Calculated properties

We ran HISS on a Ga dangling bond (backed by three N) with added OH near the interface of Si3N4 on the polar faces of GaN (0.6 Å into the GaN from interface 1, the Ga face, (0001), of GaN against Si3N4) (remark: one site in one model; the defect moves or rebonds away from this site; the site was built around H, so may be tight; a lower structure may be missing; the passivant also bonds to other atoms; its depth differs with its charge; not checked against measurements) and found that its E_b(OH) relative to the isolated OH radical, E_b > 0 if bound, E_F = E_C of GaN is 4.14 eV.
When an O atom (bonded to 3 Ga; 3.01 Å from the defect) at interstitial H (charge -1; as a hydroxyl; nearest metals Ga at 2.6 Å, In at 2.7 Å, Ga at 2.8 Å, Ga at 2.9 Å and Ga at 3.2 Å) in amorphous In-Ga oxide (In:Ga = 1:5) is calculated with DFT (r2SCAN) (remark: such values missed their lab check; a learned potential made the glass; metals trap two of the electrons, and in HSE06 such forms are almost never as stable as charge +1; includes a lasting rearrangement of the glass), the ¹⁷O quadrupolar coupling constant C_Q is 5.74 MHz and the quadrupole asymmetry parameter η is 0.22.